Simulation summary

r2SCAN meta-GGA gives AlCrRh6 (P4/mmm) a shear modulus G of 123 GPa, a Young's modulus of 316 GPa, a negative ratio of transverse to axial strain of 0.28, a D_calc of 10.7 g/cm3, a K of 238 GPa and a Ranganathan–Ostoja-Starzewski anisotropy index of 0.87.

r2SCAN meta-GGA gives Hf3Ru4Al (Pmmm) a shear modulus G of 106 GPa, a Young's modulus of 272 GPa, a negative ratio of transverse to axial strain of 0.29, a D_calc of 12.6 g/cm3, a K of 212 GPa and a Ranganathan–Ostoja-Starzewski anisotropy index of 0.21.

r2SCAN+U shifted to the HSE06 gap gives As2Ni2O8Sr (R-3) a zero-frequency electronic refractive index of 1.85, a high-frequency relative permittivity of 3.41, a refractive index n (λ = 589 nm) of 1.88, a static electronic birefringence of 0.015, a refractive-index anisotropy at 589 nm of 0.017 and a constringence of 43.

HSE06 hybrid DFT gives CdCsGdS3 (Cmcm) a computed lowest direct bandgap of 3.78 eV.

r2SCAN meta-GGA gives Ge2La3Ni4 (C2/m) a lanthanum 5d density of states at the Fermi energy per eV per lanthanum atom of 0.53, a lanthanum 4f density of states at the Fermi energy per eV per lanthanum atom of 0.093, a nickel 3d density of states at the Fermi energy per eV per nickel atom of 0.66, a germanium 4s density of states at the Fermi energy per eV per germanium atom of 0.037 and a germanium 4p density of states at the Fermi energy per eV per germanium atom of 0.76.

r2SCAN meta-GGA gives MoNi3Zn2 (P4/mmm) an imaginary part of the interband dielectric function at 3 eV of 15 and an imaginary part of the interband dielectric function at 5 eV of 9.4.

r2SCAN meta-GGA gives C5HfTi5 (C2/m) a volume of 11.6 A^3/atom.

r2SCAN+rVV10 predicts that ClCrGd8Te13 (Cmc21) has a Gd-projected spin moment magnitude from a calculation with spin-orbit coupling of 7.02 μ_B and a Cr-projected spin moment magnitude from a calculation with spin-orbit coupling of 3.10 μ_B.